Computed values

At the r2SCAN meta-GGA level, tetragonal Na4US5 [I4/m] shows a hole mass (in the ab plane) of 5.9 m_e and a hole mass (along c) of 5.5 m_e.